Computed values

| Compound | Space group | Method | Result |
|---|---|---|---|
| Hf<sub>6</sub>PdCu | #139 | DFT (r2SCAN) | total DOS at the Fermi energy calculated with SOC 0.81 per eV per atom |
| Mg3HgS4 | Pmn21 | DFT (r2SCAN) | ratio of bulk to shear moduli (K/G) 3.10; longitudinal elastic wave velocity (v<sub>l</sub>) 4.88 km s⁻¹; S-wave velocity V<sub>S</sub> 2.32 km s⁻¹; v<sub>m</sub> 2.61 km s⁻¹; Debye temperature T<sub>D</sub> 271 K; glass limit of κ<sub>lat</sub> 0.65 W/m·K |
| CsPbCuF<sub>6</sub> | #12 | r2SCAN+U | atomic volume 18.2 Å^3/atom |
| TaNiB | #11 | DFT (r2SCAN) | bare Drude plasma energy 2.01 eV; minimum principal-axis bare plasma energy ħω_p,min 1.49 eV; lowest-energy plasmon 22.05 eV; fraction of incident sunlight absorbed by an opaque specimen 46 %; luminous transmittance T<sub>lum</sub> for a 10 nm thin film 18 %; hyperbolic spectral bandwidth Δ(ħω) 0.00 eV |
| Cs<sub>2</sub>Cu<sub>2</sub>PaS<sub>4</sub> | #12 | r2SCAN+rVV10 | mean atoms-in-molecules (AIM) charge on Cs 0.77 e; mean atoms-in-molecules (AIM) charge on Cu 0.47 e; mean atoms-in-molecules (AIM) charge on Pa 2.12 e; mean atoms-in-molecules (AIM) charge on S -1.15 e |
| AgCoCrF<sub>6</sub> | #163 | r2SCAN+U | effective density of states in the valence band at 300 K 4.5e+20 per cm³; separation of the two highest valence bands in the VBM spin channel 0.00 eV; energy offset to the valence-band maximum of the other spin channel 0.07 eV |
| InGa<sub>6</sub>Sn<sub>2</sub> | #12 | DFT (r2SCAN) | 450 nm reflectance 80 %; 550 nm reflectance 79 %; 633 nm reflectance 78 %; 650 nm reflectance 78 % |
| Sc<sub>3</sub>N<sub>2</sub> | #164 | DFT (r2SCAN) | elastic constant C<sub>11</sub> 309 GPa; elastic constant C<sub>12</sub> 74.5 GPa; elastic constant C<sub>13</sub> 44.4 GPa; elastic constant C<sub>33</sub> 241 GPa; elastic constant C<sub>44</sub> 45.2 GPa; elastic constant C<sub>14</sub> -11.8 GPa |